compound & space group & theory & r2SCAN+SOC band gap [eV] & measured \\
\hline
Cs₂SrP₂O₆ & R-3m & r²SCAN with spin–orbit coupling & 5.57 & - \\
carborundum & P3m1 & r²SCAN with spin–orbit coupling & 2.11 & SiC (hexagonal, P63mc): band gap = 2.86 eV (single crystal) \\